DFT results

[DFT (PBEsol)] B2MnSm (space group Pnma), compare: mixture (remark: 4f moments left out): maximum local magnetic moment (PBEsol) = 0.00 Bohr magnetons